DFT results

HfP2O6Cl2 (P-3m1); r2SCAN+SOC; magnitude of the valence-band spin splitting: 0.00 meV; spin-splitting coefficient α_VB: 0.00 eV Å; conduction-electron spin splitting: 0.00 meV; conduction band spin splitting parameter α_c: 0.00 eV Å
K3Sb4O13B (P-1); r2SCAN+SOC; magnitude of the valence-band spin splitting: 0.00 meV; spin-splitting coefficient α_VB: 0.00 eV Å; conduction-electron spin splitting: 0.00 meV; conduction band spin splitting parameter α_c: 0.00 eV Å
MgTl3Li3Br8 (R-3m); r2SCAN+SOC; magnitude of the valence-band spin splitting: 0.00 meV; spin-splitting coefficient α_VB: 0.00 eV Å; conduction-electron spin splitting: 0.00 meV; conduction band spin splitting parameter α_c: 0.00 eV Å
MoKCsSe4 (P21/m); r2SCAN+SOC; magnitude of the valence-band spin splitting: 0.00 meV; spin-splitting coefficient α_VB: 0.00 eV Å; conduction-electron spin splitting: 0.00 meV; conduction band spin splitting parameter α_c: 0.00 eV Å
TlAgZrF6 (P312); r2SCAN+SOC; magnitude of the valence-band spin splitting: 49 meV; conduction-electron spin splitting: 0.00 meV; conduction band spin splitting parameter α_c: 0.07 eV Å
BaSnTe3 (C2/m); r2SCAN+SOC; magnitude of the valence-band spin splitting: 0.00 meV; spin-splitting coefficient α_VB: 0.00 eV Å; conduction-electron spin splitting: 0.00 meV; conduction band spin splitting parameter α_c: 0.00 eV Å
RbTl2YCl6 (R3); r2SCAN+SOC; magnitude of the valence-band spin splitting: 0.00 meV; conduction-electron spin splitting: 170 meV; conduction band spin splitting parameter α_c: 0.72 eV Å
InCa2F7 (P21/c); r2SCAN+SOC; magnitude of the valence-band spin splitting: 0.00 meV; spin-splitting coefficient α_VB: 0.00 eV Å; conduction-electron spin splitting: 0.00 meV; conduction band spin splitting parameter α_c: 0.00 eV Å